Task: estimate the r2SCAN+rVV10 result for C$_{28}$H$_{28}$Cl$_{2}$Sn$_{2}$ [No. 2].
Answer: m$_{e}$* at 4° from a 0.77 m_0, effective electron mass along a direction 8° from [010] 4.0 m_0 and m$_{e}$* at 2° from the ab-plane normal 11 m_0

Q: What does r²SCAN give for NaAc(CO3)2 [Pmc21]?
A: The m$_{e}$* along c is 0.72 m_0, the effective electron mass in the a direction is 0.78 m_0 and the effective electron mass in the b direction is 1.6 m_0.

Task: estimate the r2SCAN+rVV10 result for RbTlClF [No. 156].
Answer: electron effective mass in the ab plane 0.69 m_0 and m$_{e}$* along c 19 m_0

Task: estimate the r²SCAN result for MgGaRhO$_{4}$ [No. 74].
Answer: effective electron mass in the a direction 0.52 m_0, m$_{e}$* along c 0.55 m_0 and effective electron mass in the b direction 0.61 m_0

Q: What does r2SCAN+U give for MgV$_{3}$O$_{8}$ [No. 14]?
A: The m$_{e}$* (2° from [001]) is 3.1 m_0, the CB effective mass m$_{e}$* at 2° from the a* direction is 6.4 m_0 and the effective electron mass in the b direction is 14 m_0.

Task: estimate the r2SCAN+rVV10 result for KLiTeI$_{6}$ [No. 149].
Answer: electron effective mass in the ab plane 1.5 m_0 and m$_{e}$* along c 0.79 m_0

Task: estimate the r2SCAN+rVV10 result for phenanthrene (C$_{14}$H$_{10}$).
Answer: effective electron mass in the b direction 2.2 m_0, m$_{e}$* (20° from [001]) 12 m_0 and CB effective mass m$_{e}$* at 20° from the a* direction 17 m_0

Task: estimate the r2SCAN+rVV10 result for RbAgPuBr$_{6}$ [No. 163].
Answer: electron effective mass in the ab plane 15 m_0

Q: What does r2SCAN+rVV10 give for Ca2MnTe3 [Cmcm]?
A: The effective electron mass in the a direction is 0.38 m_0, the effective electron mass in the b direction is 0.79 m_0 and the m$_{e}$* along c is 0.83 m_0.

Task: estimate the r2SCAN+rVV10 result for Ag3TeI [R3].
Answer: electron effective mass in the ab plane 0.46 m_0 and m$_{e}$* along c 0.18 m_0

Q: What does r2SCAN+rVV10 give for KYS$_{2}$ [No. 166]?
A: The electron effective mass in the ab plane is 0.52 m_0 and the m$_{e}$* along c is 0.73 m_0.

Q: What does r2SCAN+rVV10 give for ScIrCl$_{6}$ [No. 5]?
A: The effective mass of electrons in the [101] direction is 2.2 m_0, the effective electron mass in the b direction is 5.7 m_0 and the conduction-band effective mass at 2° from [10$\bar{1}$] is 15 m_0.

Task: estimate the r2SCAN+rVV10 result for C$_{15}$H$_{15}$IN$_{2}$O$_{4}$ [No. 9].
Answer: CB effective mass m$_{e}$* at 12° from the a* direction 13 m_0

Task: estimate the r2SCAN+U result for Ac$_{2}$MgFeO$_{6}$ [No. 12].
Answer: CB effective mass m$_{e}$* at 13° from the a* direction 0.92 m_0, effective electron mass in the b direction 1.1 m_0 and m$_{e}$* (13° from [001]) 1.4 m_0

Q: What does r2SCAN+rVV10 give for Rb₂ThI₄Br₂ [C2/m]?
A: The effective electron mass in the b direction is 3.0 m_0, the m$_{e}$* (3° from [001]) is 3.9 m_0 and the CB effective mass m$_{e}$* at 3° from the a* direction is 12 m_0.

Q: What does r2SCAN+rVV10 give for KLiBaCl$_{4}$ [No. 11]?
A: The effective electron mass in the b direction is 0.44 m_0, the m$_{e}$* (6° from [001]) is 0.55 m_0 and the CB effective mass m$_{e}$* at 6° from the a* direction is 0.75 m_0.

Q: What does r²SCAN give for CsCN$_{3}$O$_{6}$ [No. 14]?
A: The effective electron mass in the b direction is 11 m_0 and the m$_{e}$* at 12° from a is 16 m_0.

Task: estimate the r²SCAN result for Ac$_{3}$AuO$_{6}$ [No. 10].
Answer: effective electron mass in the b direction 0.70 m_0, m$_{e}$* at 16° from a 1.5 m_0 and m$_{e}$* at 16° from the ab-plane normal 5.1 m_0

Q: What does r²SCAN give for pseudowollastonite-type SrGeO3 [C2/c]?
A: The effective electron mass along c* is 0.45 m_0, the effective electron mass in the a direction is 0.46 m_0 and the effective electron mass in the b direction is 0.46 m_0.

Q: What does r²SCAN give for La2SnO2Se3 [Pnma]?
A: The effective electron mass in the b direction is 0.37 m_0, the effective electron mass in the a direction is 0.56 m_0 and the m$_{e}$* along c is 0.62 m_0.

Q: What does r2SCAN+rVV10 give for K$_{2}$MnGeTe$_{4}$ [No. 121]?
A: The electron effective mass in the ab plane is 0.38 m_0 and the m$_{e}$* along c is 0.42 m_0.

Task: estimate the r²SCAN result for Sc$_{2}$(SO$_{3}$)$_{3}$ [No. 176].
Answer: electron effective mass in the ab plane 4.4 m_0 and m$_{e}$* along c 0.82 m_0

Task: estimate the r²SCAN result for Na4SbO5 [I4].
Answer: electron effective mass in the ab plane 2.0 m_0 and m$_{e}$* along c 14 m_0

Q: What does r2SCAN+rVV10 give for Ca$_{2}$AsP [No. 187]?
A: The electron effective mass in the ab plane is 0.57 m_0 and the m$_{e}$* along c is 0.23 m_0.

Task: estimate the r²SCAN result for CaAg2GeS4 [I222].
Answer: effective electron mass in the a direction 0.20 m_0, m$_{e}$* along c 0.27 m_0 and effective electron mass in the b direction 0.50 m_0

Q: What does r²SCAN give for La$_{6}$MnGe$_{2}$S$_{14}$ [No. 143]?
A: The electron effective mass in the ab plane is 2.0 m_0 and the m$_{e}$* along c is 0.82 m_0.

Task: estimate the r²SCAN result for AgNpO2(SeO3) [P21/c].
Answer: effective electron mass in the a direction 13 m_0

Q: What does r2SCAN+rVV10 give for CsKGa2Cl8 [R-3]?
A: The electron effective mass in the ab plane is 0.59 m_0 and the m$_{e}$* along c is 0.71 m_0.

Q: What does r²SCAN give for Sc$_{2}$O$_{2}$Se [No. 194]?
A: The electron effective mass in the ab plane is 0.70 m_0 and the m$_{e}$* along c is 1.1 m_0.

Q: What does r²SCAN give for CsCrUO$_{6}$(OH)·H$_{2}$O [No. 14]?
A: The effective electron mass in the b direction is 4.1 m_0 and the m$_{e}$* along c is 11 m_0.

Task: estimate the r2SCAN+rVV10 result for C$_{10}$H$_{8}$N$_{2}$O$_{4}$Zn [No. 2].
Answer: effective electron mass along a direction 3° from [010] 2.9 m_0, effective electron mass along c* 9.0 m_0 and m$_{e}$* at 5° from a 37 m_0

Q: What does r²SCAN give for KNaLiPS4 [I-4]?
A: The electron effective mass in the ab plane is 1.0 m_0 and the m$_{e}$* along c is 0.63 m_0.